Simulation summary

Compound & System & Functional & Remark & Binding energy per atom relative to isolated adatoms (positive = bound) [eV] & Energy cost of splitting off one atom as an isolated adatom [eV] & Average binding energy per atom of the supported cluster, free-atom reference (positive = bound) [eV] \\
\hline
3-atom In cluster on bare β-Si$_3$N$_4$(0001) & most stable structure located, not reacted with the substrate & r²SCAN+rVV10 & this method missed its lab check; the surface is metastable, as it has a lower form & 0.08 & -0.43 & 3.17 \\